Calculated properties

According to r2SCAN meta-GGA, HfTa₃N₆ (P2₁/m) has a shear modulus G of 150 GPa, an E of 386 GPa, a Poisson's coefficient ν of 0.29, a D_calc of 12.3 g/cm³, a bulk modulus of 299 GPa and an A^U of 0.24. At the r2SCAN meta-GGA level, NaCl-type protactinium mononitride shows an intraband plasma frequency of 4.52 eV, an rms band velocity at the Fermi level of 4.61 ×10⁵ m/s and an electrical resistivity times electron MFP of 11.7 ×10⁻¹⁶ Ω m². At the r2SCAN meta-GGA level, Cu₆In (R3̄) shows a distance between nearest copper atoms of 2.44 Å and a distance between nearest indium atoms of 2.64 Å. According to r2SCAN meta-GGA, CaCO₃ (calcium carbonate) (P1̄) has a C44 of 22.6 GPa, a C55 of 29.6 GPa, a C66 of 55.8 GPa, a C14 of -6.8 GPa, a C15 of 11.3 GPa and a C16 of -5.5 GPa.